DFT results

formula; symmetry; case; functional; remark; result
reaction H2O2 + Si(OH)2(NHSiH3)2 → SiH3(NH2) + Si(OH)2(OOH)(NHSiH3) in aqueous solution; -; pure water as a continuum only, non-dissociated solutes at 1 mol/L; PBE0-D3(BJ)/SMD//B3LYP-D4; checked against only a few measurements; Gibbs energy of reaction at 25 °C -9.1 kJ/mol
HfZrO4; Cmmm; Ce on Hf's site; HSE06; this charge state isn't settled; "distance from the Ce atom to its nearest neighbour, O (charge +2) 2.10 Å; displacement of the Ce atom from the lattice site (charge +2) 0.51 Å"
amorphous InGaZnO4; -; "O atom (bonded to 2 In, 1 Ga and 1 Zn; 2.39 Å from the defect) at an O vacancy (charge +2; the missing O was bonded to 1 In, 1 Ga and 2 Zn; nearest metals Zn at 2.2 Å, Zn at 2.4 Å, Ga at 2.5 Å, In at 2.6 Å and Ga at 3.5 Å)"; r2SCAN; "such values missed their lab check; a learned potential made the glass"; "quadrupole coupling C_Q of ¹⁷O -3.26 MHz; field-gradient asymmetry η 0.83"
added In atom in a-Y2O3; -; charge state +2, EF at midgap, averaged over the lowest-energy site of each cell; r²SCAN+rVV10 on r²SCAN geometries; "not checked against measurements; a learned potential made the glass; the glass settled further in some cells"; "solution energy (against bulk In) 0.86 eV; solution energy (against a free In atom) -1.79 eV"
a Si dangling bond (backed by one Ge, one O and one Si) near the interface of HfO2/SiO2 on Si0.75Ge0.25(001) strained to Si; -; 0.6 Å into the Si0.75Ge0.25 from interface 1, the upper (001) face of Si0.75Ge0.25 against SiO2, total charge +1, reaction: Si-H → bare Si + H on a nearby anion; HISS; "one path at one site in one model; the same calculation in HSE06 missed its lab check"; "energy of the transition state relative to the neutral passivated site alone and a hole at the valence edge of Si0.75Ge0.25 2.38 eV; energy of the final state relative to the neutral passivated site alone and a hole at the valence edge of Si0.75Ge0.25 2.23 eV"
a single Ni adatom on Cu(111) under 3% of biaxial tension; -; -; RPBE; the same calculation in r2SCAN+rVV10 missed its lab check on metal adatoms; adsorption energy from the free atom (negative if bound) -2.533 eV
zincblende aluminium antimonide; -; Br_Sb; r²SCAN+rVV10 with HSE06 band edges; a further charge may be stable; "highest stable charge 2 e; lowest stable charge 0.00 e"
reaction Mo(Cp)* → Mo* + (Cp)* on Mo(110); -; -; harmonic transition-state theory on r²SCAN+rVV10//rev-vdW-DF2; "the same calculation in rev-vdW-DF2 missed its lab check on barriers; an adsorbate's ring lies on the surface, and has nearly left its metal"; "log10 of the forward rate constant in s⁻¹ (200 °C) 10.7; log10 of the forward rate constant in s⁻¹ (300 °C) 11.1; log10 of the forward rate constant in s⁻¹ (400 °C) 11.3"
Re4 cluster adsorbed on the bare (100) surface of distorted cubic TaN; -; lowest-energy structure found, unreacted with the surface; PBEsol; "the same calculation in r2SCAN+rVV10 missed its lab check; rests on an intact structure that is metastable against reacting with the surface; a soft, vacancy-free slab, unlike the real crystal"; "binding energy per atom against isolated adatoms (positive if bound) 1.51 eV; energy to detach one atom as an isolated adatom 2.49 eV; energy per atom relative to the bulk metal 2.29 eV; binding energy per atom against free atoms (positive if bound) 6.50 eV; energy to split into adsorbed clusters of 2 and 2 atoms 2.76 eV"
amorphous indium zinc oxide with an atomic In:Zn ratio of 1:2; -; "O atom (of a hydroxyl; neighbours Zn at 1.95 Å (which has 4 O), Zn at 1.97 Å (4 O), Zn at 2.03 Å (4 O); H at 1.028 Å; 1.03 Å from the defect) at interstitial H (charge +1; as a hydroxyl; nearest metals Zn at 2.3 Å, Zn at 2.4 Å, Zn at 2.6 Å, Zn at 2.6 Å and Zn at 2.6 Å)"; r²SCAN with a full core hole; "such values missed their lab check; a learned potential made the glass"; "shift of the onset of the O K-edge absorption (relative to the same atom without the defect) 2.14 eV; shift of the centroid of the O K-edge absorption (relative to the same atom without the defect) 1.21 eV"
GaN(10-10) (clean surface); -; "N atom (in NH2; bonded to 2 H, and to 2 Ga of the surface) of the adsorbed product of the step NH3 → NH2* + H* (NH3 dissociates at a bond to H), adsorption density 1.01 nm⁻²"; HSE06 ΔSCF on r²SCAN+rVV10 geometries; "its lab check passed, but had no case like this; the product may have lower forms"; "core-level N 1s binding energy (from the vacuum level of the adsorbate-free surface, calibrated to one measured line) 403.62 eV; core-level N 1s binding-energy shift (relative to the substrate's own line) 1.83 eV"
C; Fd-3m; Li on C's site, charge 0, spin 3/2, about C3v symmetry, nucleus: C with 4 C at 1.48 to 1.55 Å, 1.48 Å from the atom with the most spin, mean of 3 alike; HSE06; -; "principal ¹³C hyperfine value (smallest in size) -4.27 MHz; principal ¹³C hyperfine value (middle in size) -6.78 MHz; principal ¹³C hyperfine value (largest in size) -7.57 MHz; core-polarization part of the isotropic ¹³C hyperfine coupling 0.09 MHz"